Computed values

PBE0-D3(BJ)/SMD//B3LYP-D4 with no outer waters gives the aqueous conversion of [VO2(C2H3O2)(OH)]⁻ (tetrahedral, singlet, ligand bound by 1 carboxyl O) to [VO2(C2H3O2)(OH)]⁻ (trigonal bipyramidal, singlet, ligand bound by 2 carboxyl O) (ligand, in any protonation state: acetate) (remark: not checked against measurements) a standard Gibbs energy change (ΔG°, 25 °C) of 8.5 kJ mol⁻¹. ωB97M-V/SMD//B3LYP-D4 with 12 explicit outer waters and a learned potential's vibrations gives the aqueous conversion of [Hf(SO3)(OH)2(H2O)3] (pentagonal bipyramidal, singlet, ligand bound by 2 O) to [Hf(HSO3)(OH)3(H2O)2] (octahedral, singlet, ligand bound by 1 O, protonated at O) (balanced by liquid water; ligand, in any protonation state: sulfite) (remark: not checked against measurements; unsure by about 10 kJ/mol) a standard Gibbs energy change (ΔG°, 25 °C) of 21.0 kJ mol⁻¹. r²SCAN-D4/SMD//B3LYP-D4 with no outer waters gives the aqueous conversion of [Ga(C2H8N2)(OH)(H2O)3]²⁺ (octahedral, singlet, ligand bound by 2 amine N) to [Ga(C2H8N2)(OH)(H2O)2]²⁺ (trigonal bipyramidal, singlet, ligand bound by 2 amine N) (balanced by liquid water; ligand, in any protonation state: ethylenediamine) (remark: not checked against measurements) a standard Gibbs energy change (ΔG°, 25 °C) of 16.4 kJ mol⁻¹. r²SCAN-D4/SMD//B3LYP-D4 with no outer waters predicts that the aqueous conversion of [Hf(C2O4)(OH)3(H2O)]⁻ (distorted octahedral, singlet, ligand bound by 2 carboxyl O) to [Hf(C2O4)(OH)3]⁻ (trigonal bipyramidal, singlet, ligand bound by 2 carboxyl O) (balanced by liquid water; ligand, in any protonation state: oxalate) (remark: not checked against measurements) has a standard Gibbs energy change (ΔG°, 25 °C) of 20.2 kJ mol⁻¹. PBE0-D3(BJ)/SMD//B3LYP-D4 with no outer waters gives the aqueous conversion of [Ce(C2O4)2(H2O)4]⁻ (dodecahedral, doublet, ligand bound by 4 carboxyl O) to [Ce(C2O4)2(H2O)2]⁻ (trigonal prismatic, doublet, ligand bound by 4 carboxyl O) (balanced by liquid water; ligand, in any protonation state: oxalate) (remark: not checked against measurements) a standard Gibbs energy change (ΔG°, 25 °C) of -0.5 kJ mol⁻¹. PBE0-D3(BJ)/SMD//B3LYP-D4 with no outer waters predicts that the aqueous conversion of [TaO(C2H4NO2)(OH)2(H2O)] (distorted octahedral, singlet, ligand bound by 1 amine N and 1 carboxyl O) to [Ta(C2H5NO2)(OH)5] (octahedral, singlet, ligand bound by 1 carboxyl O, protonated at amine N) (balanced by liquid water; ligand, in any protonation state: glycinate) (remark: not checked against measurements) has a standard Gibbs energy change (ΔG°, 25 °C) of 12.9 kJ mol⁻¹. r²SCAN-D4/SMD//B3LYP-D4 with no outer waters predicts that the aqueous conversion of [Ba(C3H2O4)(H2O)6] (distorted dodecahedral, singlet, ligand bound by 2 carboxyl O) to [Ba(C3H2O4)(H2O)6] (capped square antiprismatic, singlet, ligand bound by 3 carboxyl O) (ligand, in any protonation state: malonate) (remark: not checked against measurements) has a standard Gibbs energy change (ΔG°, 25 °C) of 9.9 kJ mol⁻¹. ωB97M-V/SMD//B3LYP-D4 with no outer waters predicts that the aqueous conversion of [Zn(NCS)(H2O)5]⁺ (octahedral, singlet, ligand bound by 1 N) to [Zn(NCS)(H2O)3]⁺ (tetrahedral, singlet, ligand bound by 1 N) (balanced by liquid water; ligand, in any protonation state: thiocyanate) (remark: not checked against measurements) has a standard Gibbs energy change (ΔG°, 25 °C) of 13.6 kJ mol⁻¹. LC-ωPBE-D3(BJ)/SMD//B3LYP-D4 with no outer waters gives the aqueous conversion of [Zr(C4H3O6)(OH)(H2O)3] (pentagonal bipyramidal, singlet, ligand bound by 1 alcohol O and 2 carboxyl O, protonated at alcohol O) to [Zr(C4H4O6)(OH)2(H2O)] (octahedral, singlet, ligand bound by 1 alcohol OH and 2 carboxyl O, protonated at alcohol O and coordinated alcohol O) (balanced by liquid water; ligand, in any protonation state: L-tartrate) (remark: not checked against measurements) a standard Gibbs energy change (ΔG°, 25 °C) of 0.7 kJ mol⁻¹. ωB97M-V/SMD//B3LYP-D4 with 12 explicit outer waters and a learned potential's vibrations predicts that the aqueous conversion of [In(NH3)2(H2O)4]³⁺ (octahedral, singlet) to [In(NH3)2(H2O)5]³⁺ (pentagonal bipyramidal, singlet) (water gained or lost referenced to the liquid) (remark: not checked against measurements; unsure by about 10 kJ/mol) has a standard Gibbs energy change (ΔG°, 25 °C) of 23.0 kJ mol⁻¹. r²SCAN-D4/SMD//B3LYP-D4 with no outer waters predicts that the aqueous conversion of [Ni(C4H4O5)(H2O)5] (octahedral, triplet, ligand bound by 1 carboxyl O, protonated at alcohol O) to [Ni(C4H4O5)(H2O)3] (octahedral, triplet, ligand bound by 1 alcohol OH and 2 carboxyl O, protonated at coordinated alcohol O) (balanced by liquid water; ligand, in any protonation state: L-malate) (remark: not checked against measurements) has a standard Gibbs energy change (ΔG°, 25 °C) of -7.5 kJ mol⁻¹. LC-ωPBE-D3(BJ)/SMD//B3LYP-D4 with no outer waters gives the aqueous conversion of [La(C2H4O7P2)(H2O)5]⁻ (distorted dodecahedral, singlet, ligand bound by 3 phosphoryl O, protonated at alcohol O) to [La(C2H4O7P2)(H2O)4]⁻ (pentagonal bipyramidal, singlet, ligand bound by 3 phosphoryl O, protonated at alcohol O) (balanced by liquid water; ligand, in any protonation state: 1-hydroxyethane-1,1-diphosphonate) (remark: not checked against measurements) a standard Gibbs energy change (ΔG°, 25 °C) of -11.8 kJ mol⁻¹. r²SCAN-D4/SMD//B3LYP-D4 with no outer waters gives the aqueous conversion of [Ru(C5H8NO4)(OH)(H2O)3]⁺ (octahedral, doublet, ligand bound by 1 amine N and 1 carboxyl O, protonated at carboxyl O) to [Ru(C5H7NO4)(H2O)3]⁺ (octahedral, doublet, ligand bound by 1 amine N and 2 carboxyl O) (balanced by liquid water; ligand, in any protonation state: L-glutamate) (remark: not checked against measurements) a standard Gibbs energy change (ΔG°, 25 °C) of -3.8 kJ mol⁻¹. PBE0-D3(BJ)/SMD//B3LYP-D4 with no outer waters predicts that the aqueous conversion of [Y(SO4)(H2O)7]⁺ (square antiprismatic, singlet, ligand bound by 1 sulfuryl O) to [Y(SO4)(H2O)6]⁺ (square antiprismatic, singlet, ligand bound by 2 sulfuryl O) (balanced by liquid water; ligand, in any protonation state: sulfate) (remark: not checked against measurements) has a standard Gibbs energy change (ΔG°, 25 °C) of -0.3 kJ mol⁻¹. LC-ωPBE-D3(BJ)/SMD//B3LYP-D4 with no outer waters predicts that the aqueous conversion of [Zn(H2PO4)2(H2O)3] (trigonal bipyramidal, singlet, ligand bound by 2 phosphoryl O, protonated at phosphoryl O ×4) to [Zn(H2PO4)2(H2O)4] (octahedral, singlet, ligand bound by 2 phosphoryl O, protonated at phosphoryl O ×4) (balanced by liquid water; ligand, in any protonation state: phosphate) (remark: not checked against measurements) has a standard Gibbs energy change (ΔG°, 25 °C) of 9.7 kJ mol⁻¹. r²SCAN-D4/SMD//B3LYP-D4 with no outer waters gives the aqueous conversion of [Fe(OH)2(H2O)3] (distorted trigonal bipyramidal, quintet) to [Fe(OH)2(H2O)2] (tetrahedral, quintet) (balanced by liquid water) (remark: not checked against measurements) a standard Gibbs energy change (ΔG°, 25 °C) of -3.5 kJ mol⁻¹. r²SCAN-D4/SMD//B3LYP-D4 with no outer waters gives the aqueous conversion of [Mn(C4H4O6)(H2O)3] (octahedral, sextet, ligand bound by 1 alcohol OH and 2 carboxyl O, protonated at alcohol O and coordinated alcohol O) to [Mn(C4H4O6)(H2O)5] (octahedral, sextet, ligand bound by 1 carboxyl O, protonated at alcohol O ×2) (balanced by liquid water; ligand, in any protonation state: L-tartrate) (remark: not checked against measurements) a standard Gibbs energy change (ΔG°, 25 °C) of 9.0 kJ mol⁻¹. PBE0-D3(BJ)/SMD//B3LYP-D4 with no outer waters predicts that the aqueous conversion of [Ru(C2H7NO)(H2O)4]²⁺ (octahedral, singlet, ligand bound by 1 alcohol OH and 1 amine N, protonated at coordinated alcohol O) to [Ru(C2H7NO)(H2O)5]²⁺ (octahedral, singlet, ligand bound by 1 amine N, protonated at alcohol O) (balanced by liquid water; ligand, in any protonation state: ethanolamine) (remark: not checked against measurements) has a standard Gibbs energy change (ΔG°, 25 °C) of 17.0 kJ mol⁻¹. r²SCAN-D4/SMD//B3LYP-D4 with no outer waters predicts that the aqueous conversion of [LaF4(H2O)3]⁻ (distorted pentagonal bipyramidal, singlet) to [LaF4(H2O)2]⁻ (octahedral, singlet) (water gained or lost referenced to the liquid) (remark: not checked against measurements) has a standard Gibbs energy change (ΔG°, 25 °C) of -2.3 kJ mol⁻¹. r²SCAN-D4/SMD//B3LYP-D4 with no outer waters gives the aqueous conversion of [AsCl2(OH)2]⁻ (seesaw, singlet) to [AsOCl2]⁻ (trigonal pyramidal, singlet) (water gained or lost referenced to the liquid) (remark: not checked against measurements) a standard Gibbs energy change (ΔG°, 25 °C) of 14.0 kJ mol⁻¹. r²SCAN-D4/SMD//B3LYP-D4 with no outer waters gives the aqueous conversion of [Hf(C2H3O2)(OH)(H2O)4]²⁺ (pentagonal bipyramidal, singlet, ligand bound by 2 carboxyl O) to [Hf(C2H3O2)(OH)(H2O)5]²⁺ (pentagonal bipyramidal, singlet, ligand bound by 1 carboxyl O) (balanced by liquid water; ligand, in any protonation state: acetate) (remark: not checked against measurements) a standard Gibbs energy change (ΔG°, 25 °C) of 12.7 kJ mol⁻¹. ωB97M-V/SMD//B3LYP-D4 with no outer waters gives the aqueous conversion of [NbOF3(H2O)2] (distorted octahedral, singlet) to [NbOF3(H2O)3] (pentagonal bipyramidal, singlet) (water gained or lost referenced to the liquid) (remark: not checked against measurements) a standard Gibbs energy change (ΔG°, 25 °C) of 25.7 kJ mol⁻¹. r²SCAN-D4/SMD//B3LYP-D4 with no outer waters gives the reaction [Mg(OH)₂(H₂O)₄] (distorted octahedral, S = 0) → [Mg(OH)₂(H₂O)₃] (trigonal bipyramidal, S = 0) in water (water gained or lost referenced to the liquid) (remark: not checked against measurements) a standard Gibbs energy change (ΔG°, 25 °C) of -8.8 kJ mol⁻¹. ωB97M-V/SMD//B3LYP-D4 with 12 explicit outer waters and a learned potential's vibrations predicts that the aqueous conversion of [Y(NO3)(H2O)7]²⁺ (dodecahedral, singlet, ligand bound by 1 O) to [Y(NO3)(H2O)6]²⁺ (dodecahedral, singlet, ligand bound by 2 O) (balanced by liquid water; ligand, in any protonation state: nitrate) (remark: not checked against measurements; unsure by about 10 kJ/mol) has a standard Gibbs energy change (ΔG°, 25 °C) of 20.0 kJ mol⁻¹. ωB97M-V/SMD//B3LYP-D4 with no outer waters predicts that the aqueous conversion of [Sn(C2H3O2)(OH)3(H2O)2] (distorted octahedral, singlet, ligand bound by 1 carboxyl O) to [Sn(C2H3O2)(OH)3(H2O)] (octahedral, singlet, ligand bound by 2 carboxyl O) (balanced by liquid water; ligand, in any protonation state: acetate) (remark: not checked against measurements) has a standard Gibbs energy change (ΔG°, 25 °C) of -12.5 kJ mol⁻¹. LC-ωPBE-D3(BJ)/SMD//B3LYP-D4 with no outer waters gives the aqueous conversion of [Ta(O2)3(H2O)2]⁻ (distorted dodecahedral, singlet, ligand bound by 6 O) to [Ta(H2O2)(O2)2(OH)2]⁻ (pentagonal bipyramidal, singlet, ligand bound by 4 O and 1 OH, protonated at O and coordinated O) (balanced by liquid water; ligand, in any protonation state: peroxide) (remark: not checked against measurements) a standard Gibbs energy change (ΔG°, 25 °C) of 4.3 kJ mol⁻¹. LC-ωPBE-D3(BJ)/SMD//B3LYP-D4 with no outer waters predicts that the aqueous conversion of [TiOCl2(H2O)3] (distorted octahedral, singlet) to [TiCl2(OH)2(H2O)2] (octahedral, singlet) (water gained or lost referenced to the liquid) (remark: not checked against measurements; a structure keeps a stray imaginary mode) has a standard Gibbs energy change (ΔG°, 25 °C) of 2.2 kJ mol⁻¹. LC-ωPBE-D3(BJ)/SMD//B3LYP-D4 with no outer waters predicts that the aqueous conversion of [Ga(C3H6NO3)(H2O)4]²⁺ (octahedral, singlet, ligand bound by 1 amine N and 1 carboxyl O, protonated at alcohol O) to [Ga(C3H7NO3)(OH)(H2O)4]²⁺ (octahedral, singlet, ligand bound by 1 carboxyl O, protonated at alcohol O and amine N) (balanced by liquid water; ligand, in any protonation state: L-serinate) (remark: not checked against measurements) has a standard Gibbs energy change (ΔG°, 25 °C) of 20.3 kJ mol⁻¹. ωB97M-V/SMD//B3LYP-D4 with 12 explicit outer waters and a learned potential's vibrations predicts that the aqueous conversion of [Sn(H2O)6]⁴⁺ (octahedral, singlet) to [Sn(H2O)7]⁴⁺ (capped octahedral, singlet) (water gained or lost referenced to the liquid) (remark: not checked against measurements; unsure by about 10 kJ/mol) has a standard Gibbs energy change (ΔG°, 25 °C) of 28.0 kJ mol⁻¹. LC-ωPBE-D3(BJ)/SMD//B3LYP-D4 with no outer waters predicts that the aqueous conversion of [CeCl2(OH)(H2O)5] (dodecahedral, doublet) to [CeCl2(OH)(H2O)4] (pentagonal bipyramidal, doublet) (water gained or lost referenced to the liquid) (remark: not checked against measurements) has a standard Gibbs energy change (ΔG°, 25 °C) of -2.3 kJ mol⁻¹. r²SCAN-D4/SMD//B3LYP-D4 with no outer waters predicts that the aqueous conversion of [Cu(NCS)(H2O)3] (distorted tetrahedral, singlet, ligand bound by 1 N) to [Cu(NCS)(H2O)] (linear, singlet, ligand bound by 1 N) (balanced by liquid water; ligand, in any protonation state: thiocyanate) (remark: not checked against measurements) has a standard Gibbs energy change (ΔG°, 25 °C) of -5.0 kJ mol⁻¹. PBE0-D3(BJ)/SMD//B3LYP-D4 with no outer waters gives the aqueous conversion of [TaO(C3H7NO2)(OH)3(H2O)] (distorted octahedral, singlet, ligand bound by 1 carboxyl O, protonated at amine N) to [TaO(C3H6NO2)(OH)2(H2O)] (octahedral, singlet, ligand bound by 1 amine N and 1 carboxyl O) (balanced by liquid water; ligand, in any protonation state: L-alaninate) (remark: not checked against measurements) a standard Gibbs energy change (ΔG°, 25 °C) of -15.5 kJ mol⁻¹.